Al2CoPt2 [I4/mmm]
functional: r2SCAN
net magnetic moment: 0.00 μB/atom